Simulation summary

Within r2SCAN with HSE06 band edges, Re on Zn's site in wurtzite ZnO (P63mc) (remark: a charge may not be stable; a further charge may be stable) is found to have a most positive thermodynamically stable charge state of 4 e.

Li_i in GaN was studied in DFT-HSE06 (remark: a lower state may be missing; this method missed its lab check), where its most positive thermodynamically stable charge state equals 1 e and its lowest stable charge state equals 0.00 e.

Ni_i in 4H-SiC (P63mc, #186) was studied in DFT-HSE06 (remark: a lower state may be missing; a further charge may be stable; this method missed its lab check), where its most positive thermodynamically stable charge state equals 2 e and its lowest stable charge state equals 0.00 e.

Cd_Si in Si was studied in DD-RSH-CAM, where its most positive thermodynamically stable charge state equals 1 e.

Within r2SCAN with HSE06 band edges, Ni_i in monoclinic B4C (Cm, #8) (remark: a lower state may be missing; a charge may not be stable) is found to have a most positive thermodynamically stable charge state of 2 e and a lowest stable charge state of -2 e.

Within DD-RSH-CAM, O_Te in ZnTe is found to have a most positive thermodynamically stable charge state of 0.00 e and a lowest stable charge state of -2 e.

Sn_As in CuAu-ordered GaAlAs2 (ordered phase of the alloy) was studied in DFT-HSE06 (remark: a lower state may be missing; a further charge may be stable; not checked against measurements), where its most positive thermodynamically stable charge state equals 0.00 e and its lowest stable charge state equals -1 e.

a vacancy of Mo in free-standing monolayer MoS2 (2H) under 2% biaxial compression was studied in DFT-HSE06, where its maximum stable defect charge q_max equals 1 e and its most negative stable charge state equals -2 e.

Ni_Ge in Ge was studied in DFT-HSE06 (remark: a further charge may be stable; this method missed its lab check), where its most positive thermodynamically stable charge state equals 0.00 e.

Re on Zr's site in ZrO2 (Pca21) was studied in r2SCAN with HSE06 band edges, where its most positive thermodynamically stable charge state equals 3 e and its lowest stable charge state equals -3 e.

Within r2SCAN with HSE06 band edges, Ta_i in o-HfO2 (Pca21, #29) (remark: a lower state may be missing; a further charge may be stable) is found to have a most positive thermodynamically stable charge state of 5 e and a lowest stable charge state of -1 e.

Within r2SCAN with HSE06 band edges, Cr_Ta in orthorhombic Ta3N5 (Cmcm, #63) (site 8f (6 × N, mean bond length 2.09 Å)) (remark: this method missed its lab check) is found to have a most positive thermodynamically stable charge state of 1 e and a lowest stable charge state of -2 e.

Within DFT-HSE06, Al_i in 2H-MoSe2 (P63/mmc, #194) (remark: a lower state may be missing; a further charge may be stable; a charge may not be stable; this method missed its lab check) is found to have a most positive thermodynamically stable charge state of 3 e.

Pb_In in rhombohedral ZnInGaO4 (R3m, #160) was studied in DFT-HSE06 (remark: a further charge may be stable; this method missed its lab check), where its most positive thermodynamically stable charge state equals 1 e and its lowest stable charge state equals -1 e.

Within DFT-HSE06, Ba on Sn's site in rutile SnO2 (P42/mnm) is found to have a most positive thermodynamically stable charge state of 2 e and a lowest stable charge state of -2 e.

Within r2SCAN with HSE06 band edges, Ce_La in hexagonal La2O3 (remark: a further charge may be stable; not checked against measurements) is found to have a most positive thermodynamically stable charge state of 1 e and a lowest stable charge state of -1 e.